DFT results

Q: What does LDA give for Ba2CuO3 (Immm)?
A: The electronic DOS in a window of about ±0.2 eV centered on the Fermi energy is 0.113 states/eV per atom.

Q: What does r2SCAN+SOC give for TiRe intermetallic (Pm$\bar{3}$m, cubic)?
A: The electronic DOS in a window of about ±0.2 eV centered on the Fermi energy is 0.760 states/eV per atom, the average Fermi velocity is 5.862 10⁵ m/s, the direction-averaged ω$_{p}$ is 7.378 eV and the ρ × λ (directional average) is 6.709 10⁻¹⁶ Ω m².